We ran PBEsol on Cd3ZnS2Se2 (#156) and found that its calculated Eg^dir is 0.605 eV.
When Bi2O2Se (#139) (-1.5% axial strain in the [100] direction) is calculated with r2SCAN0, the calculated Eg^dir is 3.105 eV, the strain energy per atom is 1.832 meV/atom and the uniaxial normal stress (compression negative) is -2.138 GPa.